Simulation summary

r2SCAN gives Ba4Sb6O19 in I41/amd a mass per unit volume of 5.95 g/cm³, a formation energy ΔE_cp relative to the most competing phases of 94 meV/atom and a cohesive energy (E_coh) of 4.72 eV/atom.